1. thallium indium chloride (TlInCl2) (R-3m, #166): r²SCAN+rVV10 density 5.08 g/cm³, formation energy ΔEcp relative to the most competing phases 87 meV per atom, energy of cohesion 2.95 eV/atom
2. Sn12As2P7 (P3m1): r2SCAN meta-GGA density 6.02 g/cm³, energy of cohesion 3.25 eV/atom, Fermi-level density of states 0.32 per eV per atom
3. As1 Sb1 Zn1 (Pna2_1, #33): r²SCAN+D4 density 5.41 g/cm³
4. Rb-Pd-Tl compound Rb2Pd3Tl4 (R-3m, #166): DFT (PBEsol) density 9.27 g/cm³, Fermi-level density of states 0.70 per eV per atom
5. Na2HfH6 (P-62m): r2SCAN meta-GGA density 3.36 g/cm³, energy of cohesion 2.64 eV/atom
6. Br1 Se1 Y1 (Pmmn, #59): r²SCAN+D4 density 4.40 g/cm³, formation energy ΔEcp relative to the most competing phases -8 meV per atom
7. Ba8 S16 Si1 Ti3 (Pm, #6): r2SCAN meta-GGA density 3.83 g/cm³, formation energy ΔEcp relative to the most competing phases 3 meV per atom, energy of cohesion 5.00 eV/atom
8. B2 ScPt (Pm-3m): DFT (PBE) density 11.06 g/cm³, energy of cohesion 6.05 eV/atom, Fermi-level density of states 0.63 per eV per atom
9. zirconium copper antimonide (ZrCuSb) (P6_3/mmc, #194): r2SCAN meta-GGA density 8.00 g/cm³, formation energy ΔEcp relative to the most competing phases 117 meV per atom, energy of cohesion 4.47 eV/atom, Fermi-level density of states 0.27 per eV per atom
10. Rh-Be compound RhBe3 (I4/mmm, #139): r2SCAN meta-GGA density 5.68 g/cm³, Fermi-level density of states 0.242 per eV per atom
11. lead hafnium selenide (PbHfSe3) (Pnma, #62): r²SCAN+rVV10 density 7.74 g/cm³, formation energy ΔEcp relative to the most competing phases 12 meV per atom, energy of cohesion 4.76 eV/atom
12. lithium barium aluminum fluoride (LiBaAlF6) (F-43m, #216): r2SCAN meta-GGA density 3.99 g/cm³, formation energy ΔEcp relative to the most competing phases 38 meV per atom, energy of cohesion 5.23 eV/atom
13. C1 La2 N2 O2 (P-3m1, #164): r2SCAN meta-GGA density 4.99 g/cm³, formation energy ΔEcp relative to the most competing phases -67 meV per atom, energy of cohesion 6.72 eV/atom
14. Cl2 Ge1 (P-3, #147): r²SCAN+rVV10 density 3.04 g/cm³, formation energy ΔEcp relative to the most competing phases 50 meV per atom, energy of cohesion 3.14 eV/atom
15. Na3Li2Hg3 (P63/mcm): r²SCAN+rVV10 density 6.20 g/cm³, formation energy ΔEcp relative to the most competing phases 29 meV per atom, energy of cohesion 1.34 eV/atom, Fermi-level density of states 0.34 per eV per atom
16. α-CaF2: r²SCAN+rVV10 density 3.26 g/cm³, formation energy ΔEcp relative to the most competing phases -1385 meV per atom, energy of cohesion 5.62 eV/atom [measured: density 3.18 g/cm³ (CaF2 type), cohesive energy 1548 kJ/mol (298 K, enthalpy of atomization at 25 C)]